Calculated properties

According to r2SCAN, for the best-conducting or the mean polarisation, ScNiGe (Pnma) has a lowest plasmon energy (best-conducting or mean polarization) of 16.87 eV.